DFT results

With r2SCAN+rVV10, we obtain for a single W adatom on Cu(100) with Sn in a quarter of its top layer (remark: this method missed its lab check on metal adatoms; the added element's arrangement is assumed; one such structure, met by chance) a ΔE_ads relative to the free atom, after incorporation into or rearrangement of the surface of -5.570 eV.